Calculated properties

[rev-vdW-DF2] monoclinic ZrHf₃S₅Se₃ (Pm), 2D sheet, layer number N = 1: electron affinity = 5.35 eV
[DFT-HSE06] trigonal Al₃AsSb₂(11-20) (P3m1), 10.6 Å slab: electron affinity = 4.28 eV
[r²SCAN+D3(BJ)] tetragonal CdTeMoO₆ (P-42₁m), 2D sheet, layer number N = 1: electron affinity = 4.74 eV
[RPBE] In2GaAsSb2 (Imm2), (010) surface, 13.5 Å film: electron affinity = 4.21 eV
[DFT (LDA)] orthorhombic ordered GaP₀.₅Sb₀.₅(100) (Pmn2₁), 8.3 Å slab: electron affinity = 3.96 eV
[DFT-r2SCAN] cubic BiCoTi(110) (F-43m), 10.5 Å slab: electron affinity = 3.93 eV
[PBE+D3] trigonal GaInAsSb(11-20) (P3m1), 4.3 Å slab: electron affinity = 3.76 eV
[DFT-r2SCAN] trigonal KAlMo₂O₈ (potassium aluminium molybdate) (P-3m1), (10-10) face, 9.7 Å slab: electron affinity = 5.84 eV
[DFT-PBE] wurtzite gallium(III) antimonide(10-10) (P6₃mc), 11.4 Å slab: electron affinity = 4.08 eV [expt.: GaSb (F-43m): electron affinity = 4.06 eV (approximate value)]
[DFT-PBEsol] AlCl3, Ge substituting for Al in a sheet, 12.5% Ge: electron affinity = 6.05 eV
[DFT (LDA)] In3Al2P4As (R3m), (11-20) surface, 6.1 Å film: electron affinity = 5.03 eV
[DFT-PBEsol] monoclinic ordered Cd₀.₇₅Zn₀.₂₅Se(010) (Cm), 10.5 Å slab: electron affinity = 4.29 eV